1. wurtzite GaN with Lu on 16.7% of the cation sites, (0001) film at 0% biaxial strain, one quasi-random Ga40Lu8N48 cell: r²SCAN+rVV10 mass density 6.966 g cm⁻³, effective polar-mode frequency perpendicular to the c-axis 533 1/cm, effective polar-mode frequency along the c-axis 486 1/cm
2. lanthanum and vanadium co-doped tetragonal-phase ZrO₂ (P42/nmc), at 6.25% and 6.25% of cation sites, respectively, zero stress, one Zr₂₈La₂V₂O₆₄ special quasirandom structure (SQS): r²SCAN+rVV10 mass density 5.982 g cm⁻³, effective polar vibrational mode frequency 238 1/cm
3. amorphous Ru₈₀P₂₀, without spin polarization: PBEsol on rescaled r²SCAN cells (remark: not checked against measurements; a learned potential made the glass) mass density 10.80 g cm⁻³
4. solid Y(C9H19N2)(C5Me5)2 (C9H19N2 has SMILES CCC(=NC(C)C)[N-]C(C)C), molecular solid, P21/c, 4 f.u. per primitive cell: rev-vdW-DF2 ρ 1.236 g cm⁻³, unique-axis lattice constant 25.818 angstrom
5. RhSi (space group Pnma), randomly located rhodium vacancy defects (V_Rh), concentration 12% on the rhodium sublattice, 6.0 per 100 sites overall: PBEsol ρ 7.50 g cm⁻³, volume change relative to the perfect crystal with the same number of lattice sites (uncertainty at least 0.5 percentage points) -2.8 %
6. tetragonal (P42/nmc) ZrO₂ doped with 12.5 at.% Ce (cation basis), in-plane cell vectors of the polar phase's (001) plane scaled by +2% biaxial strain, own orientation of lowest energy, one special quasi-random Zr₂₈Ce₄O₆₄ cell: r²SCAN+rVV10 (remark: the tetragonal cell is distorted, and is tetragonal only on average) mass density 5.943 g cm⁻³, effective polar vibrational mode frequency 329 1/cm
7. wurtzite Al₀.₈₃Sc₀.₁₇N doped with 8.33% La on the cation sites, zero stress, one Al₃₆Sc₈La₄N₄₈ special quasirandom structure (SQS): r²SCAN+rVV10 mass density 3.788 g cm⁻³, effective polar-mode frequency perpendicular to the c-axis 566 1/cm, effective polar-mode frequency along the c-axis 475 1/cm
8. monoclinic (P21/c) HfO2 with Si on 6.25% of the cation sites and uncompensated vacancies on 3.12% of the O sites, stress-free, one quasi-random Hf30Si2O62 cell: r²SCAN+rVV10 mass density 9.756 g cm⁻³, effective polar vibrational mode frequency 346 1/cm
9. Li-doped m-ZrO₂ (P21/c), 6.25 cat% Li, with 4.69% compensating O vacancies, zero stress, one Zr₃₀Li₂O₆₁ special quasirandom structure (SQS): r²SCAN+rVV10 mass density 5.528 g cm⁻³, effective polar vibrational mode frequency 347 1/cm
10. wurtzite GaN with Ca on 8.33% of the cation sites and Hf on 8.33% of the cation sites, stress-free, one quasi-random Ga40Ca4Hf4N48 cell: r²SCAN+rVV10 mass density 6.231 g cm⁻³, effective polar-mode frequency perpendicular to the c-axis 525 1/cm, effective polar-mode frequency along the c-axis 475 1/cm
11. monoclinic HfO₂ (P21/c) alloyed with Si at 6.25% of the metal sites, in-plane cell vectors of the polar phase's (111) plane scaled by +3% biaxial strain, own orientation of lowest energy, one special quasi-random Hf₃₀Si₂O₆₄ cell: r²SCAN+rVV10 mass density 9.989 g cm⁻³, effective polar vibrational mode frequency 335 1/cm
12. tetragonal (P42/nmc) HfO2 with Ta on 3.12% of the cation sites and N on 1.56% of the anion sites, stress-free, one quasi-random Hf31TaO63N cell: r²SCAN+rVV10 (remark: the tetragonal cell is distorted, and is tetragonal only on average; the atoms moved further after the cell was relaxed, which leaves some stress) mass density 10.526 g cm⁻³
13. lanthanum and tungsten co-doped HfO₂, monoclinic P21/c polymorph, 12.5% and 6.25% of cation sites respectively, zero stress, one Hf₂₆La₄W₂O₆₄ special quasirandom structure (SQS): r²SCAN+rVV10 (remark: the monoclinic phase is strongly distorted) mass density 9.443 g cm⁻³, effective polar vibrational mode frequency 264 1/cm
14. NiSi (space group Pnma), random distribution of B on the Si sublattice, concentration 24% on the silicon sublattice, 12.0 per 100 sites overall: PBEsol (remark: a cell changed shape, which a film might not allow) ρ 6.27 g cm⁻³, volume change relative to the perfect crystal with the same number of lattice sites (uncertainty at least 0.5 percentage points) -7.5 %
15. tetragonal (P42/nmc) ZrO2 with Be on 3.12% of the cation sites and compensating vacancies on 1.56% of the O sites, stress-free, one quasi-random Zr31BeO63 cell: r²SCAN+rVV10 mass density 5.961 g cm⁻³
16. amorphous Mo₃₆Si₁₈N₄₆, without spin polarization: RPBE on rescaled r²SCAN cells (remark: not checked against measurements; a learned potential made the glass) mass density 6.41 g cm⁻³